Simulation summary

* Al$_{3}$GaMn (#74), biaxially strained by +1.5% in the (001) plane: r2SCAN density of states within about 0.2 eV of the Fermi level 0.370 states/eV per atom, spin polarisation near the Fermi level -8.69 %, largest spin moment on one atom 1.991 μB
* Zr$_{3}$Sr$_{4}$O$_{10}$ (#139): HSE06 theoretical smallest direct gap 5.103 eV, median energy of the optical transitions 10.15 eV
* AlY$_{2}$Si (#38): HSE12 density of states within about 0.2 eV of the Fermi level 0.432 states/eV per atom
* PbSrTeO$_{6}$ (#149): HSE06 mean electron mass 0.43 electron masses
* KHCl$_{2}$ (#166): HSE06+BSE binding energy of the lowest direct exciton 1.437 eV, energy of the lowest bright exciton 5.352 eV, refractive index at 589 nm with excitons 1.665
* SiSe$_{2}$ (#164), (0001)-plane biaxial strain: +2.25%, cell clamped out of plane: r2SCAN+D3(BJ) theoretical band gap 0.83 eV [observed: unstrained SiSe2 (phase not stated): band gap 2.4 eV]
* Pt$_{4}$Zr$_{2}$HfGe$_{4}$ (#71): PET-OMat-S (machine-learned potential) volume 17.5 Å³ per atom
* 3C-SiC (F-43m), +1% biaxial strain in the (111) plane: MEAM (force field) energy relative to the unstrained cell 2.900 meV/atom, mean in-plane stress, positive in tension 4.438 GPa
* Mg3STe2 (Imm2): PET-OMAD-S (machine-learned potential) volume 29.3 Å³ per atom
* Li$_{3}$N (#221): PBEsol bulk modulus 42 GPa
* RuRh2Al3 (P4/mmm): LDA density of states within about 0.2 eV of the Fermi level 0.277 states/eV per atom
* MgMnPbF$_{6}$ (#149): PET-OMat-S (machine-learned potential) (remark: without LO-TO splitting) top optical phonon 411 cm⁻¹
* NiPd$_{2}$Fe$_{8}$Mn (#25): HSE06 density of states within about 0.4 eV of the Fermi level 0.339 states/eV per atom, spin polarisation near the Fermi level -49.31 %, largest spin moment on one atom 3.655 μB
* WTa$_{4}$Se$_{10}$ (#160): BEEF-vdW density of states within about 0.4 eV of the Fermi level 0.540 states/eV per atom
* Cd$_{3}$AsCl$_{2}$Br (#6): MACE-MPA-0 (machine-learned potential) (remark: without LO-TO splitting) top optical phonon 235 cm⁻¹
* ordered Cd$_{0.4}$Hg$_{0.2}$Mg$_{0.4}$S$_{0.8}$Se$_{0.2}$ (#44): PBEsol density of states within about 0.4 eV of the Fermi level 0.167 states/eV per atom
* AuSc$_{2}$Ge$_{3}$ (#156): PBEsol density of states within about 0.2 eV of the Fermi level 0.500 states/eV per atom
* CdSr$_{2}$O$_{2}$I$_{2}$ (#12): PBEsol hole mass (harmonic mean over directions) 1.107 m_e, shear modulus (Hill average) 16.11 GPa, Young's modulus (Hill average) 42.10 GPa, Poisson's ratio (Hill average) 0.307, longitudinal speed of sound in a polycrystal 3.273 km/s
* VReTe4 (Cm), at 4 GPa: HSE06+D3(BJ) density of states within about 0.2 eV of the Fermi level 0.247 states/eV per atom
* C$_{6}$H$_{9}$N$_{3}$S$_{2}$ (#4), biaxially strained by -1.5% in the (001) plane: LDA (remark: doubtful) hole mass (harmonic mean over directions) 3.354 m_e
* Cu2HgIn2Se5 (Cm): PBEsol shear modulus (Hill average) 20.44 GPa, Young's modulus (Hill average) 55.07 GPa, Poisson's ratio (Hill average) 0.347, longitudinal speed of sound in a polycrystal 3.716 km/s, transverse speed of sound in a polycrystal 1.796 km/s, elastic Debye temperature 205.7 K
* Ag$_{2}$Au$_{6}$Mn (#12): PBEsol lowest optical phonon at the zone centre (negative if imaginary) 49.07 cm⁻¹
* Cu$_{4}$Pt$_{5}$Ir (#123): PET-OMat-S (machine-learned potential) energy of formation -0.08 eV per atom
* hexagonal close-packed Ar: r2SCAN+D3(BJ) shear modulus (Hill average) 1.90 GPa, Young's modulus (Hill average) 4.74 GPa, elastic constant C11 5.89 GPa, elastic constant C12 2.21 GPa, elastic constant C13 1.36 GPa [observed: Ar (solid, Fm-3m): shear modulus 1 GPa (76.8 K, Hill average of single-crystal elastic constants), Young's modulus 2.6 GPa (76.8 K, Hill average of single-crystal elastic constants)]
* SnLa$_{4}$AsTe$_{2}$ (#10): HSE06 bulk modulus 57 GPa
* BaLaFeHfO6 (I-4): MACE-MPA-0 (machine-learned potential) (remark: not the ground state) volume 13.6 Å³ per atom
* Ta3NbO10 (Cm), at 8 GPa: HSE06 (remark: doubtful: the cell's symmetry or starting geometry may have kept it from a lower structure) theoretical smallest direct gap 4.111 eV, hole mass (harmonic mean over directions) 2.488 m_e
* CaRbSbCl$_{6}$ (#149): HSE06 energy of formation -1.72 eV per atom
* Nb$_{6}$TiC$_{2}$N$_{5}$ (#44): r2SCAN energy of formation -1.11 eV per atom
* C26H8Br2F14N2O4 (P-1): HSE06+D3 theoretical smallest direct gap 2.577 eV
* Al$_{5}$Pt$_{2}$Ti (#10): PBEsol density of states within about 0.2 eV of the Fermi level 0.558 states/eV per atom, shear modulus (Hill average) 52.81 GPa, Young's modulus (Hill average) 141.4 GPa, Poisson's ratio (Hill average) 0.339, longitudinal speed of sound in a polycrystal 5.229 km/s, transverse speed of sound in a polycrystal 2.580 km/s
* Zr$_{5}$HfS$_{6}$ (#189): PBEsol bulk modulus 130 GPa